Simulation summary

r2SCAN + T-matrix and Boltzmann transport run on c-BN, interstitial Fe atom, charge -1, 1 unpaired electron, no free-carrier scattering, 1e20 defects/cm³ (remark: this method missed its lab check on dopants that give free carriers; the defect's scattering is probably a little low; leaves out scattering by the defect's spin or reorientation; may not be converged in the phonon mesh) finished: κ_lat(200 K) = 344 W/m-K, κ_lat(400 K) = 201 W/m-K, κ_lat(600 K) = 179 W/m-K
HSE06 (partly with r2SCAN force constants) + T-matrix and Boltzmann transport run on 4H-CSi (P6₃mc), Cl at the C position, 4H polytype, hexagonal (h) C site, charge -1, no free-carrier scattering, 1e20 defects/cm³, averaged over directions (remark: the same calculation in r2SCAN missed its lab check on dopants that give free carriers; the defect's scattering is probably a little low; from a small supercell, whose images affect the defect strongly) finished: κ_lat(200 K) = 413 W/m-K, κ_lat(400 K) = 160 W/m-K, κ_lat(600 K) = 106 W/m-K